DFT results

Compound & Symmetry & System & Theory & Remark & Result \\
\hline
copper & Fm$\bar{3}$m, no. 225 & ordered La-for-Cu substitution (1 per 16 Cu sites), neutral Im-3m Cu$_{15}$La cell, [110] uniaxial tensile loading, all other stresses relaxed to zero & r2SCAN & - & energy relative to the unstrained structure at 1% tensile strain 0.2 meV per atom; energy relative to the unstrained structure at 2.5% tensile strain 1.3 meV per atom; energy relative to the unstrained structure at 3.8% tensile strain 2.6 meV per atom; energy relative to the unstrained structure at 4.4% tensile strain 3.3 meV per atom; energy relative to the unstrained structure at 5% tensile strain 4.0 meV per atom; energy relative to the unstrained structure at 5.6% tensile strain 4.8 meV per atom \\
a-InGaZnO$_4$ obtained at a quenching rate of 270 K ps⁻¹ & - & O atom (bonded to 3 In and 1 Ga; 2.77 Å from the defect) at an O vacancy with one H 3.6 Å away (charge -1; as H on metal; the missing O was bonded to 2 In and 1 Ga; the metals nearest to the vacant site are Zn at 1.5 Å, In at 1.9 Å, Zn at 2.1 Å, Zn at 2.6 Å and Ga at 3.0 Å) & LAK on r²SCAN geometries & such values missed their lab check; a learned potential made the glass; metals trap two of the electrons, and in HSE06 such forms are almost never as stable as charge +1; includes a lasting rearrangement of the glass & ¹⁷O QCC (C_Q) -1.60 MHz \\
monoclinic hafnia & - & C substitutional on O neighboring a Zr substitutional on Hf, charge +3, spin 1/2, on the O site with 3 Hf at a mean 2.08 Å, about C1 symmetry, nucleus: O with 1 C at 1.40 Å and 3 Hf at 2.19 to 2.60 Å, 1.4 Å from the atom with the most spin & r²SCAN on HSE06 geometries & in a test radical the isotropic part was over 25% off the all-electron value & isotropic ¹⁷O HFCC -19.5 MHz; ¹⁷O dipolar hyperfine coupling T (A∥ = a$_{iso}$ + 2T) -14.7 MHz \\
vacant Si site near the boundary between Si$_2$N$_2$O and a Si(001) substrate & - & 0.9 Å into the Si from interface 2, at a site bonded to 1 N + 1 O + 2 Si & HSE06 & one site in one model & net spin magnetic moment in charge state +1 1 μB; minimum cross-vacancy O-Si distance, q = +1 1.70 Å; max. Hirshfeld spin per atom (Si, q = +1) 0.52 μB \\
zinc-blende BP & F-43m & interstitial Mo, neutral, 1e20 defects/cm³ & r²SCAN + T-matrix and Boltzmann transport & this method missed its lab check; may not be converged in the phonon mesh; rough, as an atom is too loosely held to be harmonic & κ$_{ph}$ at T = 200 K 89.6 W/(m·K); κ$_{ph}$ at T = 400 K 62.7 W/(m·K); κ$_{ph}$ at T = 600 K 51.6 W/(m·K) \\
C & Fd-3m & Al on C's site next to B on C's site, charge -1, C3v symmetry, atom: the defect's B, with 3 C and 1 Al as neighbours & r2SCAN & - & Einstein wavenumber ν̃_E in the stiffest direction with the remaining atoms held fixed 1038 cm^-1; Einstein wavenumber along the intermediate principal axis (all other atoms fixed) 1037 cm^-1; lowest principal Einstein frequency of the atom with the rest of the lattice held fixed 980 cm^-1 \\
α-aluminum oxide & - & Zr substitutional on Al neighboring a Zr substitutional on Al, charge +1, spin 1/2, about D3 symmetry, nucleus: Al with 6 O at 1.81 to 2.00 Å, 2.93 Å from the atom with the most spin, mean of 6 alike & DD-PBE0 on HSE06 geometries & - & quadrupole coupling constant C$_Q$(²⁷Al) 2.59 MHz; site spin magnetisation (Voronoi-cell integration) 0.001 electrons \\
bare Ta(110) surface & - & surface Ta atom (bonded to H and 10 Ta, and to B of the adsorbate; level with the adsorbate-free surface's top heavy atom; one of 2 alike) beside reacted B2H6 (split into 2 × BH2 (on Ta) and 2 × H (on Ta)), surface coverage 0.81 nm⁻² & r²SCAN ΔSCF on r²SCAN+rVV10 geometries & its lab check passed, but had no case like this; other products may be lower & binding energy of the Ta 4f7/2 photoemission line (zero at the Fermi level, calibrated using one measured line) 21.89 eV; Ta 4f7/2 binding energy shift relative to the substrate peak 0.32 eV; Ta 4f7/2 BE shift from the substrate line (initial-state part only) 0.35 eV; Ta 4f7/2 XPS shift due to final-state effects, measured from the substrate's own peak -0.03 eV \\